Calculated properties

Task: estimate the DFT-PBEsol result for GaGeSb2 (R-3m).
Answer: average volume per atom 23.4 Å3/atom

Q: What does DFT-HSE06 give for TiZrTa2Si2 (I4mm)?
A: The average volume per atom is 17.3 Å3/atom.